{"compound": "Zn4Ni2Y", "space_group": "I4/mmm, No. 139", "system": "(101) face, 11.7 Å thick film", "method": "MS0", "work function Φ [eV]": 4.63}
{"compound": "PtSnO4", "space_group": "Cmmm, No. 65", "system": "(100) face, 16.3 Å thick film", "method": "rSCAN", "work function Φ [eV]": 7.24}